a pseudomorphic Rh film on Ir(111) was studied in r2SCAN+rVV10, where its ε = (a∥ − a0)/a0, with a0 from the film's own fcc (111) equals 1.2 %.
A free-standing 0.99 nm thick (110) film of CuAl2 (I4/mcm) (9 atomic layers, both faces Al-terminated and cut 1.35 Å above the next Al layer) was studied in RPBE on rescaled r2SCAN geometries (remark: not checked against measurements), where its formation energy per atom relative to the bulk compound at 0 K (chemical potential of excess atoms taken from aluminum metal) equals 0.182 eV atom⁻¹ and its 0 K surface excess energy per nominal area with a metallic Al reservoir for off-stoichiometric atoms equals 0.96 J/m².
rhombohedral LiTaO₃ (R3c, No. 161) (structure type LiNbO₃, compressive load ∥ [0001], other σij = 0) was studied in DFT-r2SCAN, where its strain perpendicular to both the compression axis and [2-1-10] at 0.8% axial shortening equals 0.3 %, its strain perpendicular to both the compression axis and [2-1-10] at 2% axial shortening equals 0.6 %, its strain perpendicular to both the compression axis and [2-1-10] at 4% axial shortening equals 1.2 %, its strain perpendicular to both the compression axis and [2-1-10] at 6% axial shortening equals 1.9 %, its strain perpendicular to both the compression axis and [2-1-10] at 8% axial shortening equals 2.6 % and its strain perpendicular to both the compression axis and [2-1-10] at 10% axial shortening equals 3.3 %.
Within transition-state theory on optB88-vdW//r2SCAN+rVV10, the reaction Ta(NtBu)(NMe2)3 → Ta(NtBu)(NMe2)2* + NMe2* (Ta(NtBu)(NMe2)3 = (tert-butylimido)tris(dimethylamido)tantalum) on pristine Ru(0001) (surface cell area 1.01 nm², p = 10 Pa) (remark: r2SCAN+rVV10 missed its lab check on sticking probabilities; crowded by its periodic images) is found to have a log10(k/s⁻¹) from the adsorbed state at 250 °C of 9.5.
polar orthorhombic (Pca21) ZrO2 with Ce on 12.5% of the cation sites, with the dopants filling adjacent cation planes in turn, normal to the polar phase's c axis (stress-free, Zr28Ce4O64 cell, uniform polarization reversal with oxygen crossing the cation planes, through Pbcm) was studied in DFT (LDA) (remark: the same calculation in r2SCAN+rVV10 missed its lab check; real films switch at far lower fields), where its intrinsic coercive field for forward switching, from the steepest slope of the energy path equals 13.4 MV/cm and its ideal coercive field from the steepest point of the switching energy profile, backward equals 13.4 MV/cm.
a free-standing (100) slab of polar orthorhombic (Pca21) Hf₀.₅Zr₀.₅O₂ with 6 cation layers (polar axis: c, ordering: alternate Hf and Zr planes, adsorbates: none) was studied in r2SCAN+rVV10 (remark: not checked against measurements), where its surface energy γ (mean of both faces) equals 1.87 J/m², its energy with respect to the bulk monoclinic (P21/c) phase equals 535.8 meV per cation, its polymorph energy of the bulk from which the slab was cut, measured from the monoclinic (P21/c) bulk equals 38.7 meV per cation and its vacuum level on the side the polarization points toward minus that on the opposite side equals -0.20 eV.
Within detailed balance with unit sticking on r2SCAN+rVV10//rev-vdW-DF2, SiCl3OC(CH3)(CHC(CH3)(O)) adsorbed on Ru/Si-terminated CsCl-type RuSi(110) (remark: the same calculation in rev-vdW-DF2 missed its lab check on binding energies; a lower, chelated state may have been missed) is found to have a log10(kd/s⁻¹) for desorption at 200 °C of 7.0, a log10(kd/s⁻¹) for desorption at 300 °C of 9.2 and a log10(kd/s⁻¹) for desorption at 400 °C of 10.7.
Within scalar-relativistic MP2, an isolated neutral H–Ge atom pair (head-on impact, CM-frame energies, lowest electronic state obtained) (remark: not checked against measurements) is found to have a distance of closest approach at 1000 eV of 0.1647 Å and a distance of closest approach at 3000 eV of 0.0843 Å.